one-shot HSE06 on r2SCAN+rVV10 orbitals and geometries run on unsupported (100) nanosheet comprising 6 cationic layers of antipolar Pbca-HfO2, hkl in the 10.0 × 5.2 × 5.0 Å cell setting, O → 2 F substitution at a coverage of 2 per 26 Å² on each surface (remark: not checked against measurements; the k-mesh can miss a band edge) finished: ionisation energy (mean of both faces) = 8.34 eV, electron affinity (mean of both faces) = 2.44 eV, calculated band gap (counting any surface states) = 5.91 eV
one-shot HSE06 on r2SCAN+rVV10 orbitals and geometries run on a free-standing (100) film of 4 cation layers cut from polar orthorhombic (Pca21) ZrO2, polar axis c, with 2 H2O taken up on each face per 26 Å² cell (remark: this method missed its lab check; sensitive to the arrangement of H; the k-mesh can miss a band edge) finished: ionisation energy (from the bulk band edge, mean of both faces) = 7.03 eV
HSE06 on r2SCAN+rVV10 geometries run on isolated slab with 7 metal-atom layers built from bulk ferroelectric Pca21 Hf0.5Zr0.5O2 in the (101) orientation, polar axis along c, alternating Hf and Zr planes, clean surfaces (remark: not checked against measurements; the k-mesh can miss a band edge) finished: ionisation energy (polarization's positive face) = 5.35 eV, ionisation energy (polarization's negative face) = 7.39 eV, electron affinity (polarization's positive face) = 1.57 eV, electron affinity (polarization's negative face) = 3.60 eV, calculated band gap (counting any surface states) = 3.79 eV